First-principles data

1. initially clean anatase TiO$_2$(001) after adsorption of 7.0 HF/nm², 1.28 nm² surface cell: r2SCAN+rVV10 (remark: a rebuilt layer, which a real surface needn't reach; the starting surface has a lower form) mean Bader charge (added F bonded to 2 Ti) -0.74 e, mean F-Ti bond length (added F bonded to 2 Ti) 1.972 Å
2. Ru(0001) with one hcp-bound O atom per four top-layer Ru atoms (2×2 periodicity), C atom (bonded to 3 H and N) of intact adsorbed MeNH2, 0.99 nm⁻² coverage: r2SCAN+rVV10 bond length C-H 1.09 Å, bond length C-N 1.48 Å, height above the adsorbate-free surface's top heavy atom 2.0 Å
3. reaction Rh(CH2CHCHCH2)(Cp)* → Rh(Cp)* + CH2CHCHCH2* on Rh(111) precovered with 5.7 NH per nm², surface cell area 1.57 nm²: rev-vdW-DF2 (remark: this method missed its lab check on clean surfaces' barriers; an adsorbate's ring lies on the surface, and has nearly left its metal; an adsorbed state may be short-lived; the barrier may be too high, as the path starts above the reactants' lowest state; the saddle has no imaginary mode on a rigid slab; DFT didn't follow the whole path) activation barrier from the adsorbed reactant 0.93 eV
4. zb-ZnS(110) with one H$_2$S per outermost Zn, 1/3 dissociated into SH + H, Si atom (in SiH3; bonded to 3 H, and to S of the surface) of the adsorbed product of the step S-H* + SiH3(NiPr2) → S-SiH3* + HNiPr2, 0.82 nm⁻² coverage: r2SCAN ΔSCF on r2SCAN+rVV10 geometries (remark: not checked against measurements; the surface is metastable, as it has a lower form; the product may have lower forms) core-level Si 2p3/2 binding-energy shift (relative to Si bonded to 3 H and N in gaseous SiH3(NiPr2)) -0.94 eV, initial-state part of the Si 2p3/2 shift (relative to Si bonded to 3 H and N in gaseous SiH3(NiPr2)) 0.50 eV, final-state (screening) part of the Si 2p3/2 shift (relative to Si bonded to 3 H and N in gaseous SiH3(NiPr2)) -1.44 eV
5. 4H-SiC(0001), with one OH on each top Si atom, ordered monolayer of the aminosilane C14H16F17NSi (O-H* + R-SiMe2(NMe2) → O-SiMe2R* + HNMe2, R = 1H,1H,2H,2H-perfluorodecyl), 2.04 molecules per nm², 1 per cell: r2SCAN+rVV10 on rev-vdW-DF2 geometries (remark: not checked against measurements; on the hexagonally stacked one of this polytype's two terraces; the reference surface relaxed to a lower form) reaction energy per molecule (from the uncoated surface and the gas, negative if favourable) -1.13 eV
6. reaction Al(Me-amd)Cl* → AlCl* + Me-amd* on Al/Cu-terminated θ-CuAl2(101), Me-amd: N,N'-dimethylacetamidinate: RPBE//rev-vdW-DF2 (remark: this method puts whole depositions too far uphill) reaction energy (each species adsorbed separately) 0.15 eV
7. reaction SiH3CH3* → CH3* + SiH3* on Co/Si-terminated CoSi(100) precovered with 6.8 CH3 per nm², surface cell area 1.17 nm²: RPBE//rev-vdW-DF2 (remark: the layer rearranges into a higher form than its reference, and a lower one may exist) reverse activation barrier from the separately adsorbed products 0.93 eV, energy of the transition state relative to the gas-phase reactant 2.34 eV
8. ordered Ga$_{0.25}$Al$_{0.75}$P (P-43m), Ni$_{Al}$, alloy with ordered site occupancies: DD-RSH-CAM (remark: less sure for a partly filled d or f shell; this method missed its lab check) transition level above valence band (0/-1) 0.29 eV, transition level below conduction band (0/-1) 2.18 eV
9. vitreous La$_2$Hf$_2$O$_7$, reaction La-O + HCl → La-Cl + H-O of one molecule with one La-O bond, lowest value found among bonds of this type: PBE0-D3(BJ) on r2SCAN+rVV10 geometries (remark: the same calculation in r2SCAN+rVV10 missed its lab check on reaction energies; a learned potential made the glass; the search is unsure in glasses with a metal; the attacked bond doesn't fully break; the energy may include a settling of the glass) reaction energy (from the free gas and the empty glass, negative if favourable) -2.44 eV
10. monoclinic ZrO$_2$ (P2$_1$/c), Pd$_{Zr}$, spin-polarized, total moment 0 μB at charge state 0 and 1 μB at charge state -1: r2SCAN meta-GGA (remark: the host also self-traps holes; such energies were too low in their lab check) vertical emission energy if radiative (hole capture at charge -1) 0.75 eV, vertical photoionization energy (hole release from charge 0) 2.85 eV
11. OH-terminated α-cristobalite SiO$_2$(101) with 4.9 single Si-OH groups per nm², band of the C-C stretch of CH3 bonded to C (mixed with the antisymmetric N-C stretch of CH2 bonded to C and N; the highest in wavenumber of 3 such; one mode per cell) at the reacting site after the step O-H* + SiMe3(NEt2) → O-SiMe2(NEt2)* + CH4, cell area 1.6 nm²: r2SCAN+rVV10 (remark: such values missed their lab check in r2SCAN+rVV10; the product may have lower forms) harmonic wavenumber 1075 cm-1
12. aluminum vacancy near the Al$_2$O$_3$/Al$_{0.25}$Ga$_{0.75}$N(0001) interface, 3.4 Å into the Al$_{0.25}$Ga$_{0.75}$N from interface 1 (Ga-face (0001) Al$_{0.25}$Ga$_{0.75}$N against Al$_2$O$_3$), site bonded to 4 N: r2SCAN meta-GGA (remark: one site in one model; the defect moves or rebonds away from this site; the same calculation in HSE06 missed its lab check) effective correlation energy U (charge +3) 0.99 eV
13. F-terminated Si(100)-(2×1) (one F per dimer atom), surface Si atom (bonded to H and 3 Si; 1.5 Å below the adsorbate-free surface's top heavy atom) beside reacted SiH3(NiPr2) (split into C6H16FNSi (with F from the slab, with no bond to the surface) and H (on Si)), 0.85 nm⁻² coverage: HSE06 ΔSCF on r2SCAN+rVV10 geometries (remark: its lab check passed, but had no case like this; other products may be lower; less sure, as electrons probably drifted into a level that the hole pulls down) core-level Si 2p3/2 binding energy (from the vacuum level of the adsorbate-free surface, calibrated to one measured line) 105.87 eV, core-level Si 2p3/2 binding-energy shift (relative to the substrate's own line) 0.15 eV
14. intermediate of the gas-phase ligand exchange Cu(dmap)2 + SiH2I2 → Cu(dmap)I + SiH2IOCH(CH2N(CH3)2)(CH3), doublet, with both the old and the new bonds; dmap: 1-dimethylamino-2-propoxide: ωB97X-D3(BJ) Si-O distance (bond that the reaction forms) 1.84 Å, Si-O Mayer bond order (bond that the reaction forms) 0.64
15. a 5-atom Nb cluster on bare β-Si3N4(0001), lowest flat-lying form: r2SCAN+rVV10 (remark: the surface is metastable, as it has a lower form; the flat form isn't level) shortest Nb-Nb distance within the cluster 2.32 Å, shortest distance to a surface N atom 1.96 Å, net Bader charge on the cluster 4.38 e, net Hirshfeld spin moment on the cluster 2.7 μB, adhesion energy against the free cluster frozen in this shape (positive if bound) 24.20 eV
16. substitutional niobium (Nb_Hf) near the interface in an amorphous HfO$_2$-on-InGaZn$_4$O$_7$ stack, both layers amorphous, site in the amorphous HfO$_2$ film, 0.8 Å off interface 1, CN = 5 (O): r2SCAN meta-GGA (remark: one site in one model; shallow levels aren't counted; includes a wider rearrangement of the stack) stable charge across the gap of amorphous InGaZn4O7 1 e